crystal; symmetry; system; theory; volume per atom [Å^3/atom]
Sr2ZrNbO6; P4/mmm; -; PBE; 14
VRuO4; Cmmm; +2% biaxial strain in the (001) plane; PBE; 10
CsCdI2Br; Pmmm; -1.2% uniaxial strain along [010]; LDA; 36
HfZr2NbO8; I-4; -2% uniaxial strain along [001]; MACE-MPA-0 (machine-learned potential); 11